Crystal & Space group & System & Theory & Result \\
\hline
monoclinic Ge2PdPt5Si & Cm, no. 8 & - & DFT-r2SCAN & density of electronic states g(E) within roughly 0.4 eV on either side of the Fermi level 0.203 states/eV per atom \\
tetragonal Mn-Pt-Cu compound MnPtCu2 & I-4m2, no. 119 & Pd-for-Cu substitution (site 1 of 2), 1 in 16 & DFT-r2SCAN & density of electronic states g(E) within roughly 0.4 eV on either side of the Fermi level 0.228 states/eV per atom; spin polarization ratio near the Fermi energy 7.25 %; net spin magnetic moment per cell 0.106 Bohr magnetons; largest on-site spin moment 4.055 Bohr magnetons \\
cubic zirconium ruthenium silicide Zr4Ru7Si6 & Im-3m, no. 229 & neutral Ru vacancy defect (12-fold site), 34-atom cell & DFT-PBEsol & density of electronic states g(E) within roughly 0.4 eV on either side of the Fermi level 0.625 states/eV per atom \\
monoclinic tungsten titanium molybdenum carbide WTi3Mo2C6 & C2/m, no. 12 & neutral C vacancy defect (next to 2 Mo, 3 Ti and 1 W), 36-atom cell & DFT-PBEsol & density of electronic states g(E) within roughly 0.4 eV on either side of the Fermi level 0.358 states/eV per atom \\
cubic Sc-Ni-Al compound ScNi2Al & Fm-3m, no. 225 & Co-for-Ni substitution, 1 in 16 & DFT-r2SCAN & density of electronic states g(E) within roughly 0.4 eV on either side of the Fermi level 0.631 states/eV per atom \\
trigonal hafnium titanium carbide Hf2TiC3 & P-3m1, no. 164 & P-for-C substitution (site 3 of 4), 1 in 24 & DFT-PBEsol & density of electronic states g(E) within roughly 0.4 eV on either side of the Fermi level 0.165 states/eV per atom \\
monoclinic tin lead selenide SnPb2Se4 & Cm, no. 8 & - & DFT (LDA) & density of electronic states g(E) within roughly 0.4 eV on either side of the Fermi level 0.329 states/eV per atom \\
tetragonal AsAuPdSbSr & P4/nmm, no. 129 & - & rVV10 & density of electronic states g(E) within roughly 0.4 eV on either side of the Fermi level 0.414 states/eV per atom \\
T2-B2SiTa5 & I4/mcm, no. 140 & - & r²SCAN+rVV10+SOC & density of electronic states g(E) within roughly 0.4 eV on either side of the Fermi level 0.315 states/eV per atom \\
orthorhombic Ru-Pt-Al compound Ru2PtAl3 & Cmmm, no. 65 & neutral Ru vacancy defect, 24-atom cell & DFT-HSE06 & density of electronic states g(E) within roughly 0.4 eV on either side of the Fermi level 0.202 states/eV per atom \\
trigonal Co-Pd compound Co6Pd & P-3m1, no. 164 & - & DFT-PBEsol & density of electronic states g(E) within roughly 0.4 eV on either side of the Fermi level 0.951 states/eV per atom; spin polarization ratio near the Fermi energy -51.84 %; polycrystalline shear modulus in the Voigt-Reuss-Hill approximation 109.2 GPa; polycrystalline Young's modulus (Hill) 284.0 GPa; c11 400.1 GPa; c12 181.9 GPa \\
trigonal tin germanide Sn5Ge7 & P3, no. 143 & Mn-for-Sn substitution (next to 1 Ge and 3 Sn), 1 in 15 & DFT-HSE06 & density of electronic states g(E) within roughly 0.4 eV on either side of the Fermi level 0.134 states/eV per atom; spin polarization ratio near the Fermi energy 5.98 %; net spin magnetic moment per cell 4.142 Bohr magnetons; largest on-site spin moment 4.312 Bohr magnetons \\
La2Pd4Ga3Si & C222 & neutral Pd vacancy (site 3 of 3), 30-atom cell & DFT-PBEsol & density of electronic states g(E) within roughly 0.4 eV on either side of the Fermi level 0.637 states/eV per atom \\
orthorhombic BCNb4 & Fdd2, no. 43 & - & DFT-PBEsol & density of electronic states g(E) within roughly 0.4 eV on either side of the Fermi level 0.633 states/eV per atom; alloy formation enthalpy from the Pnnm parent compounds Nb2C and Nb2B -6.908 meV per atom \\
Ni3AgAl4 & Im-3m & - & GAM & density of electronic states g(E) within roughly 0.4 eV on either side of the Fermi level 0.402 states/eV per atom; alloy formation enthalpy from the Pm-3m parent compounds NiAl and AgAl 67.70 meV per atom \\
VMoCu10 & C2/m & - & vdW-DF-C09 & density of electronic states g(E) within roughly 0.4 eV on either side of the Fermi level 0.788 states/eV per atom; spin polarization ratio near the Fermi energy 14.85 %; largest on-site spin moment 1.949 Bohr magnetons \\